First-principles data

r²SCAN run on Gd2S3-type yttrium(III) oxide finished: εs = 24.6; vs experimental value: Y2O3 (Ia-3): static permittivity 15 (approximate value)
PBEsol run on La3YO8 (space group Cm) finished: volume per atom = 14.5 Å³/atom